Task: estimate the r2SCAN result for an O atom (bonded to 2 In and 1 Ga; 3.94 Å from the defect) at an O vacancy holding two H (charge +2; as one H on metal and a hydroxyl; the missing O was bonded to 3 In; nearest metals In at 2.0 Å, In at 2.1 Å, In at 2.3 Å, Zn at 3.1 Å and In at 3.2 Å) in InGaZnO₄ in the amorphous state (remark: not checked against measurements; a learned potential made the glass; without the cell's charged background, about 0.2 eV higher per unit of positive charge; with the core hole its sign may differ).
Answer: initial-state O 1s core-level shift (CLS) from the mean O binding energy in the defect-free film -0.08 eV and ΔEB(O 1s, initial state) with respect to the same site in the defect-free cell -0.10 eV

Task: estimate the r2SCAN result for an O atom (neighbours In at 2.06 Å (which has 4 O), In at 2.07 Å (5 O), In at 2.17 Å (5 O); 2.08 Å from the defect) at an O vacancy (charge +2; the missing O was bonded to 2 In and 1 Ga; nearest metals In at 2.3 Å, In at 2.4 Å, Ga at 2.6 Å, Zn at 3.4 Å and Ga at 3.5 Å) in amorphous mixed oxide of indium, gallium and zinc in the atomic proportions 3:1:2 (remark: not checked against measurements; a learned potential made the glass; without the cell's charged background, about 0.2 eV higher per unit of positive charge; with the core hole its sign may differ).
Answer: initial-state O 1s core-level shift (CLS) from the mean O binding energy in the defect-free film 0.28 eV and ΔEB(O 1s, initial state) with respect to the same site in the defect-free cell 0.78 eV

Q: What does r2SCAN give for an O atom (bonded to 2 In and 2 Zn; 3.05 Å from the defect) at interstitial H (charge -1; as H on metal; nearest metals Zn at 1.7 Å, Zn at 1.8 Å, Zn at 2.7 Å, Zn at 3.1 Å and Zn at 3.2 Å) in amorphous mixed oxide of indium, gallium and zinc in the atomic proportions 5:1:6 (remark: not checked against measurements; a learned potential made the glass; usually not the lowest form at this charge; without the cell's charged background, about 0.2 eV higher per unit of positive charge; with the core hole its sign may differ)?
A: The initial-state O 1s core-level shift (CLS) from the mean O binding energy in the defect-free film is -0.10 eV and the ΔEB(O 1s, initial state) with respect to the same site in the defect-free cell is -0.01 eV.

Task: estimate the r2SCAN result for an O atom (bonded to 2 In and 1 Zn; 3.61 Å from the defect) at an O vacancy holding two H (charge 0; as two H on metals; the missing O was bonded to 4 In; nearest metals In at 2.1 Å, In at 2.2 Å, In at 2.7 Å, In at 3.0 Å and In at 3.5 Å) in amorphous In-Zn-O with In:Zn = 2:1 (remark: not checked against measurements; a learned potential made the glass; the structure isn't a minimum in HSE06; with the core hole its sign may differ).
Answer: initial-state O 1s core-level shift (CLS) from the mean O binding energy in the defect-free film -0.44 eV and ΔEB(O 1s, initial state) with respect to the same site in the defect-free cell 0.26 eV

Q: What does r2SCAN give for an O atom (bonded to 1 In, 1 Ga and 1 Zn; 3.38 Å from the defect) at an O vacancy (charge 0; the missing O was bonded to 1 In and 3 Zn; nearest metals In at 1.2 Å, Zn at 2.0 Å, Zn at 2.4 Å, Zn at 2.8 Å and Zn at 3.3 Å) in amorphous mixed oxide of indium, gallium and zinc in the atomic proportions 3:1:1 (remark: not checked against measurements; a learned potential made the glass; with the core hole its sign may differ)?
A: The initial-state O 1s core-level shift (CLS) from the mean O binding energy in the defect-free film is 0.15 eV and the ΔEB(O 1s, initial state) with respect to the same site in the defect-free cell is -0.08 eV.

Q: What does r2SCAN give for an O atom (bonded to 1 Ga and 2 Zn; 3.73 Å from the defect) at interstitial H (charge -1; as a hydroxyl; nearest metals Zn at 2.5 Å, Zn at 2.5 Å, Zn at 2.6 Å, Zn at 2.8 Å and Zn at 3.0 Å) in amorphous mixed oxide of indium, gallium and zinc in the atomic proportions 1:3:6 (remark: not checked against measurements; a learned potential made the glass; it may ionize in a larger cell; metals trap two of the electrons, and in HSE06 such forms are almost never as stable as charge +1; without the cell's charged background, about 0.2 eV higher per unit of positive charge; with the core hole its sign may differ)?
A: The initial-state O 1s core-level shift (CLS) from the mean O binding energy in the defect-free film is -0.35 eV and the ΔEB(O 1s, initial state) with respect to the same site in the defect-free cell is -0.03 eV.

Q: What does r2SCAN give for an O atom (bonded to 1 In and 3 Ga; to 1 In and 2 Ga without the defect; 2.38 Å from the defect) at an O vacancy holding one H (charge -1; as H on metal; the missing O was bonded to 4 Ga; nearest metals Ga at 1.7 Å, Ga at 2.0 Å, Ga at 2.2 Å, Ga at 2.2 Å and Ga at 3.3 Å) in amorphous In-Ga-O with In:Ga = 1:2 (remark: not checked against measurements; a learned potential made the glass; it may ionize in a larger cell; metals trap two of the electrons, and in HSE06 such forms are almost never as stable as charge +1; without the cell's charged background, about 0.2 eV higher per unit of positive charge; with the core hole its sign may differ)?
A: The initial-state O 1s core-level shift (CLS) from the mean O binding energy in the defect-free film is 0.35 eV and the ΔEB(O 1s, initial state) with respect to the same site in the defect-free cell is 0.32 eV.

Task: estimate the r2SCAN result for an O atom (bonded to 1 In and 2 Ga; 3.68 Å from the defect) at interstitial H (charge +1; as a hydroxyl; nearest metals Ga at 2.4 Å, In at 2.6 Å, In at 2.7 Å, In at 2.9 Å and In at 3.0 Å) in amorphous mixed oxide of indium, gallium and zinc in the atomic proportions 1:2:1 (remark: not checked against measurements; a learned potential made the glass; without the cell's charged background, about 0.2 eV higher per unit of positive charge; with the core hole its sign may differ).
Answer: initial-state O 1s core-level shift (CLS) from the mean O binding energy in the defect-free film -0.12 eV and ΔEB(O 1s, initial state) with respect to the same site in the defect-free cell -0.02 eV

Task: estimate the r2SCAN result for an O atom (bonded to 3 In and 1 Zn; 2.51 Å from the defect) at interstitial H (charge -1; as H on metal; nearest metals Zn at 1.6 Å, In at 2.1 Å, In at 2.9 Å, In at 3.0 Å and In at 3.1 Å) in amorphous In-Ga-Zn oxide (In:Ga:Zn = 4:2:3) (remark: not checked against measurements; a learned potential made the glass; usually not the lowest form at this charge; without the cell's charged background, about 0.2 eV higher per unit of positive charge; with the core hole its sign may differ).
Answer: initial-state O 1s core-level shift (CLS) from the mean O binding energy in the defect-free film -0.52 eV and ΔEB(O 1s, initial state) with respect to the same site in the defect-free cell -0.13 eV

Task: estimate the r2SCAN result for an O atom (bonded to 2 In and 2 Ga; 2.42 Å from the defect) at an O vacancy holding two H (charge 0; as two H on metals; the missing O was bonded to 1 In, 1 Ga and 2 Zn; nearest metals Zn at 1.7 Å, Ga at 1.9 Å, Zn at 2.3 Å, In at 2.4 Å and Zn at 3.5 Å) in amorphous In-Ga-Zn oxide (In:Ga:Zn = 1:3:2) (remark: not checked against measurements; a learned potential made the glass; with the core hole its sign may differ).
Answer: initial-state O 1s core-level shift (CLS) from the mean O binding energy in the defect-free film 0.51 eV and ΔEB(O 1s, initial state) with respect to the same site in the defect-free cell 0.11 eV

Q: What does r2SCAN give for an O atom (neighbours Ga at 1.83 Å (which has 4 O), Ga at 1.90 Å (4 O), Ga at 2.01 Å (4 O); 2.27 Å from the defect) at an O vacancy holding one H (charge +1; as H on metal; the missing O was bonded to 3 Ga; nearest metals Ga at 1.8 Å, Ga at 1.8 Å, Ga at 2.2 Å, Ga at 3.5 Å and Ga at 3.9 Å) in amorphous In-Ga-O with In:Ga = 1:5 (remark: not checked against measurements; a learned potential made the glass; without the cell's charged background, about 0.2 eV higher per unit of positive charge; with the core hole its sign may differ)?
A: The initial-state O 1s core-level shift (CLS) from the mean O binding energy in the defect-free film is 0.44 eV and the ΔEB(O 1s, initial state) with respect to the same site in the defect-free cell is 0.85 eV.

Q: What does r2SCAN give for an O atom (bonded to 3 In; 3.06 Å from the defect) at an O vacancy (charge 0; the missing O was bonded to 1 In and 2 Ga; nearest metals Ga at 1.6 Å, Ga at 1.9 Å, In at 2.0 Å, Ga at 3.2 Å and In at 3.2 Å) in amorphous In-Ga-O with In:Ga = 3:1 (remark: not checked against measurements; a learned potential made the glass; with the core hole its sign may differ)?
A: The initial-state O 1s core-level shift (CLS) from the mean O binding energy in the defect-free film is -0.70 eV and the ΔEB(O 1s, initial state) with respect to the same site in the defect-free cell is -0.01 eV.

Q: What does r2SCAN give for an O atom (bonded to 3 In and 1 Zn; 2.87 Å from the defect) at interstitial H (charge -1; as a hydroxyl; nearest metals In at 2.5 Å, Zn at 2.5 Å, In at 2.6 Å, In at 2.6 Å and Zn at 2.7 Å) in amorphous In-Ga-Zn oxide (In:Ga:Zn = 2:1:1) (remark: not checked against measurements; a learned potential made the glass; metals trap two of the electrons, and in HSE06 such forms are almost never as stable as charge +1; without the cell's charged background, about 0.2 eV higher per unit of positive charge; with the core hole its sign may differ)?
A: The initial-state O 1s core-level shift (CLS) from the mean O binding energy in the defect-free film is 0.06 eV and the ΔEB(O 1s, initial state) with respect to the same site in the defect-free cell is 0.00 eV.